Computed values

With r²SCAN, we obtain for rhombohedral GePb8C [R3m, No. 160] a mean density of states in a window of roughly ±0.2 eV centred on EF of 0.324 states/eV per atom.

With r²SCAN, we obtain for Ag5Au2SnSb [Imm2] (remark: doubtful: it relaxed to a cell whose proportions differ from the given one's by over 8%) a mean density of states in a window of roughly ±0.2 eV centred on EF of 0.332 states/eV per atom.

Calculations on Pd5Si [P-62m] with vdW-DF-C09 yield a mean density of states in a window of roughly ±0.2 eV centred on EF of 0.680 states/eV per atom.

With HSE, we obtain for trigonal SnHfMoS6 (tin hafnium molybdenum sulfide) [P3m1, No. 156] (at a pressure of 6 GPa) a mean density of states in a window of roughly ±0.2 eV centred on EF of 0.133 states/eV per atom.